Calculated properties

Na2SiMoN4 (space group I-4, tetragonal) by PET-OMat-S (machine-learned potential) (remark: without LO-TO splitting) => highest zone-center phonon frequency 992 cm⁻¹
Cs2CdSnTeSe3 (space group Cmm2, orthorhombic) by PBEsol => volume 34 Å³ per atom
Nb4Mn4Ru4Al3Ga (space group P-43m) by PBEsol => computed band gap 0.0 eV
cubic potassium niobate, pressurized to 12 GPa by r2SCAN => mean electron effective mass 0.40 electron masses
C4F6 (space group R-3m), +3% biaxial strain in the (0001) plane by r²SCAN+D3(BJ) (remark: without LO-TO splitting) => highest zone-center phonon frequency 2385 cm⁻¹
BaGdGe2 (space group Cmcm, orthorhombic) by PET-OMat-S (machine-learned potential) => bulk modulus 40 GPa
Ca2Pt2Li (space group Immm, orthorhombic) by PBEsol => density of states within about 0.2 eV of the Fermi level 0.339 states/eV per atom, shear modulus (Hill average) 32.08 GPa, Young's modulus (Hill average) 83.61 GPa, Poisson's ratio (Hill average) 0.303, longitudinal speed of sound in a polycrystal 3.813 km/s, transverse speed of sound in a polycrystal 2.026 km/s
AlTi2BiO6 (space group I4mm, tetragonal) by r2SCAN => formation energy -2.6 eV per atom
CdGe2 (space group R-3m) by r2SCAN => elastic constant C13 37.86 GPa, elastic constant C33 85.98 GPa, elastic constant C44 7.83 GPa, Poisson's ratio (Hill average) 0.354, longitudinal speed of sound in a polycrystal 3.518 km/s, transverse speed of sound in a polycrystal 1.671 km/s
VNi2Te6 (space group C2/m, monoclinic) by HSE06+D3(BJ) => density of states within about 0.2 eV of the Fermi level 0.256 states/eV per atom, spin polarisation near the Fermi level 29.73 %, largest spin moment on one atom 2.025 μB
MgGa2HfO6 (space group R3, rhombohedral) by HSE06 => volume 10 Å³ per atom
Co4Ag (space group R-3m) by HSE06 (remark: doubtful: it includes the strain energy of another functional's geometry) => formation energy 0.1 eV per atom
α-oxygen (O), +2% strain applied along the [010] axis by HSE06+D3 => computed band gap 4.3 eV
discandium carbide (space group P-3m1, trigonal), biaxially strained by -2.25% in the (0001) plane by OFR2 => volume 17 Å³ per atom
Rb2Mn2Nb4O13 (space group C2/m) by PBE+U => net magnetic moment 0.5 μB per atom
Li3CrH6 (space group C2/m) by HSEsol => net magnetic moment 0.3 μB per atom
Ba2Ir3Pt (space group C2/c) by BLYP (remark: doubtful: it includes the strain energy of another functional's geometry) => energy relative to the R-3m order -1.277 meV/atom
FeIr3 (space group Pm-3m), +2.25% biaxial strain in the (111) plane by PBEsol+SOC => density of states within about 0.4 eV of the Fermi level 1.109 states/eV per atom, largest spin moment on one atom 2.481 μB, largest orbital moment on one atom, in size 0.086 μB
Sr3PtAl2InGe2 (space group Amm2) by rMS-RPBEl => density of states within about 0.2 eV of the Fermi level 0.399 states/eV per atom
BaSr3O3 (space group Imm2, orthorhombic), biaxially strained by -1% in the (001) plane by PBEsol (remark: doubtful: the gap is so narrow that the bands may be inverted) => hole mass (harmonic mean over directions) 0.474 m_e
Ba5Mn5O13 (space group P4/m, tetragonal) by PBEsol => formation energy -2.3 eV per atom
C12H16NiO2S8 (space group P-1, triclinic), pressurized to 4 GPa by rVV10 => computed band gap 0.4 eV
Ru4Cu (space group Immm, orthorhombic), biaxially strained by +2.4% in the (001) plane by r2SCAN => density of states within about 0.2 eV of the Fermi level 1.097 states/eV per atom, energy relative to the unstrained cell 25.54 meV/atom, mean in-plane stress, positive in tension 12.10 GPa
Mo3B4 (space group Immm) by r²SCAN-L (remark: doubtful: it includes the strain energy of another functional's geometry) => formation energy -0.4 eV per atom